Simulation summary

## WSi2C3 (space group Imm2), (100) surface, 7.6 Å film
optB88-vdW results
average DOS within approximately ±0.2 eV of the Fermi level: 0.283 states/eV per atom